DFT results

Al4Pt2NiRh (Imm2) (on the lattice of RhNiCu2Al4) was studied in HSE, where its electronic density of states near the Fermi level (within about 0.4 eV) equals 0.304 states/eV per atom. Cs2Eu2PAs (P4mm) (on the lattice of Cs2Ca2PAs) was studied in HSE, where its net spin moment equals 2.33 μ_B/atom.